Computed values

Ag3BiS4 in I-42m by r2SCAN+SOC → density of states within about 0.2 eV of the Fermi level 0.409 states/eV per atom
LaGeAl in P63/mmc by DFT-HSE06 (remark: doubtful) → density of states within about 0.2 eV of the Fermi level 0.174 states/eV per atom
TiNiSi in P-62m by DFT (LDA) → density of states within about 0.2 eV of the Fermi level 0.663 states/eV per atom
Mg3Ti2Ru in P4/mmm by DFT-r2SCAN → density of states within about 0.2 eV of the Fermi level 0.959 states/eV per atom, Drude plasma energy (mean over directions) 3.117 eV, Drude plasma energy (in the basal plane) 3.531 eV, Drude plasma energy (along c) 2.053 eV, resistivity times mean free path, ρλ (mean over directions) 15.45 10⁻¹⁶ Ω m², resistivity times mean free path, ρλ (in the basal plane) 12.28 10⁻¹⁶ Ω m²
W2Nb3C5 in P-6m2 by OFR2 → density of states within about 0.2 eV of the Fermi level 0.548 states/eV per atom
MoTe2 in Pnnm by optPBE-vdW → density of states within about 0.2 eV of the Fermi level 0.424 states/eV per atom
ordered Ti0.5Hf0.5Ga0.5Al0.5 in Pmmm, on the lattice of TiNbGaAl by WC → density of states within about 0.2 eV of the Fermi level 0.675 states/eV per atom, mean Fermi velocity 4.654 10⁵ m/s
HfNiCuSi2 in I-4m2 by AM05 → density of states within about 0.2 eV of the Fermi level 0.264 states/eV per atom
TiNi2Si2 in P4/mbm, on the lattice of MoNi2Si2 by DFT-r2SCAN → density of states within about 0.2 eV of the Fermi level 0.540 states/eV per atom, spin polarisation near the Fermi level -1.45 %
Hf4PdAl in I422 by DFT-r2SCAN → density of states within about 0.2 eV of the Fermi level 0.966 states/eV per atom, shear modulus (Hill average) 23.82 GPa, Young's modulus (Hill average) 67.29 GPa, elastic constant C11 168.8 GPa, elastic constant C12 111.8 GPa, elastic constant C13 108.0 GPa
LaAgGa2Al in I-4m2 by DFT-r2SCAN → density of states within about 0.2 eV of the Fermi level 0.249 states/eV per atom, shear modulus (Hill average) 53.49 GPa, Young's modulus (Hill average) 132.2 GPa, elastic constant C11 145.6 GPa, elastic constant C12 41.49 GPa, elastic constant C13 57.74 GPa
Ba2CoZnN in P4/mmm by HISS+SOC → density of states within about 0.2 eV of the Fermi level 0.476 states/eV per atom
Ga2At3 in I41/amd, +0.75% biaxial strain in the (110) plane by SCAN+rVV10 (remark: doubtful) → density of states within about 0.2 eV of the Fermi level 0.121 states/eV per atom
Ta2Sn in I4/mmm by DFT-r2SCAN → density of states within about 0.2 eV of the Fermi level 0.384 states/eV per atom, mean Fermi velocity 5.512 10⁵ m/s
Zr2WTa3 in R-3m by vdW-DF2 → density of states within about 0.2 eV of the Fermi level 1.669 states/eV per atom
CaPd2Au4 in I4/mmm by r2SCAN+SOC → density of states within about 0.2 eV of the Fermi level 0.336 states/eV per atom
TaNbSi3C5 in P3m1, at 1.5 GPa by DFT-PBEsol (remark: doubtful: the average over energy may be far from the value at the Fermi level itself, and can even change the other way) → density of states within about 0.2 eV of the Fermi level 0.354 states/eV per atom
AgInSn in Amm2 by DFT-r2SCAN → density of states within about 0.2 eV of the Fermi level 0.377 states/eV per atom, mean Fermi velocity 10.31 10⁵ m/s, Drude plasma energy (mean over directions) 7.858 eV, resistivity times mean free path, ρλ (mean over directions) 10.22 10⁻¹⁶ Ω m²
Hf4Al3 in P6/mmm by DFT-r2SCAN → density of states within about 0.2 eV of the Fermi level 0.358 states/eV per atom
InGa2BAs4 in R3m, -2.4% biaxial strain in the (0001) plane by optB86b-vdW → density of states within about 0.2 eV of the Fermi level 0.037 states/eV per atom
HfPd2Cu in I4/mmm by LDA (VWN) → density of states within about 0.2 eV of the Fermi level 0.372 states/eV per atom, mean Fermi velocity 5.425 10⁵ m/s
CuZn3Te4 in P-43m, +1% biaxial strain in the (110) plane by DFT-PBEsol → density of states within about 0.2 eV of the Fermi level 0.473 states/eV per atom, energy relative to the unstrained cell 1.176 meV/atom, mean in-plane stress, positive in tension 0.713 GPa
Ti2AlC in R-3m by DFT (LDA) → density of states within about 0.2 eV of the Fermi level 0.366 states/eV per atom, mean Fermi velocity 3.785 10⁵ m/s, energy relative to the P63/mmc structure 45.20 meV/atom
Zr2NiZn in P4/mmm by DFT-r2SCAN → density of states within about 0.2 eV of the Fermi level 1.027 states/eV per atom, mean Fermi velocity 2.673 10⁵ m/s
ordered In0.25Ga0.5Al0.25P in C2/m, on the lattice of InGa2AlAs4 by OFR2 → density of states within about 0.2 eV of the Fermi level 0.356 states/eV per atom
Ge9C in R3m, +1.6% uniaxial strain along [0001] by DFT-HSE06 → density of states within about 0.2 eV of the Fermi level 0.052 states/eV per atom, energy relative to the unstrained cell 2.913 meV/atom, uniaxial stress, positive in tension 2.789 GPa
TiGaAl in P4/nmm, on the lattice of HfGaAl by DFT-PBEsol → density of states within about 0.2 eV of the Fermi level 0.570 states/eV per atom, Drude plasma energy (mean over directions) 3.054 eV, Drude plasma energy (along c) 3.324 eV, resistivity times mean free path, ρλ (mean over directions) 17.26 10⁻¹⁶ Ω m², resistivity times mean free path, ρλ (in the basal plane) 19.16 10⁻¹⁶ Ω m², resistivity times mean free path, ρλ (along c) 14.40 10⁻¹⁶ Ω m²
TaNi6Sn in P4/mmm, +2% biaxial strain in the (110) plane by EV93 → density of states within about 0.2 eV of the Fermi level 0.608 states/eV per atom
TiN in R3m by DFT-PBEsol → density of states within about 0.2 eV of the Fermi level 0.201 states/eV per atom, mean Fermi velocity 2.735 10⁵ m/s, Drude plasma energy (mean over directions) 1.947 eV, Drude plasma energy (in the basal plane) 2.068 eV, Drude plasma energy (along c) 1.679 eV, resistivity times mean free path, ρλ (mean over directions) 37.20 10⁻¹⁶ Ω m²; vs measured: TiN (Fm-3m): plasma energy 7 eV
Ti2MoAl2 in Amm2 by DFT-PBEsol → density of states within about 0.2 eV of the Fermi level 0.758 states/eV per atom, Drude plasma energy (mean over directions) 3.485 eV, resistivity times mean free path, ρλ (mean over directions) 13.20 10⁻¹⁶ Ω m²
MgAuZn2 in I4/mmm, on the lattice of MgPdZn2 by optB86b-vdW → density of states within about 0.2 eV of the Fermi level 0.326 states/eV per atom, mean Fermi velocity 9.296 10⁵ m/s
EuMn2Sb2 in P-3m1 by r2SCAN+SOC (remark: not the ground state) → density of states within about 0.2 eV of the Fermi level 1.096 states/eV per atom, largest spin moment on one atom 6.523 μB, largest orbital moment on one atom, in size 0.292 μB